Simulation summary

monoclinic Tl2Sn3Te4 (C2/m, monoclinic) | r2SCAN+rVV10 | nearest neighbours (Sn–Te): 2.92 Å | nearest neighbours (Tl–Te): 3.21 Å
Mg3Ga2Cr12Se24 (I-4m2) | r2SCAN meta-GGA | nearest neighbours (Ga–Se): 2.42 Å | nearest neighbours (Cr–Se): 2.48 Å | nearest neighbours (Mg–Se): 2.53 Å